We ran DFT (r2SCAN) on an O atom (bonded to 2 In and 1 Zn; 3.47 Å from the defect) at an O vacancy (charge +2; the missing O was bonded to 1 In, 1 Ga and 1 Zn; nearest metals In at 2.1 Å, Ga at 2.3 Å, Zn at 2.4 Å, In at 3.0 Å and In at 3.4 Å) in a-InGaZnO₄ (remark: such values missed their lab check; a learned potential made the glass) and found that its C_Q (e²qQ/h) of ¹⁷O is 3.25 MHz and its ηQ is 0.43.